Q: What does r2SCAN+rVV10//rev-vdW-DF2 give for the formation of CH2OH* and H* from CH3OH* on the Rh(111) slab with EtCp preadsorbed at a surface density of 1.9 nm⁻² (surface cell area 1.57 nm²) (remark: the same calculation in rev-vdW-DF2 missed its lab check on clean surfaces' barriers; the slab's lower magnetic state isn't used; it binds differently on the clean surface; the clean surface's cell may differ in width)?
A: The energy of the transition state less that on the clean surface, both relative to the gas is 0.37 eV.

Q: What does optB88-vdW//rev-vdW-DF2 give for IrCl(CO)3* → Ir(CO)3* + Cl* on Ir(111) precovered with 15.5 Zn/nm² (surface cell area 1.03 nm²) (remark: the same calculation in rev-vdW-DF2 missed its lab check on clean surfaces' barriers; DFT didn't follow the whole path; it binds differently on the clean surface)?
A: The energy of the transition state less that on the clean surface, both relative to the gas is 1.83 eV.